Computed values

monoclinic Cl2 Cs1 I2 K1 Pd1 (space group P2/m) by DFT-r2SCAN (remark: doubtful: the cell and its end members may not have kept one structure) → mixing energy relative to CsKPdCl4 and CsKPdI4 in the Pmmm structure -1.329 meV per atom